Q: What does r2SCAN+rVV10 give for tetragonal HfScSn (P4/nmm, #129)?
A: The average volume per atom is 23.1 Å3/atom.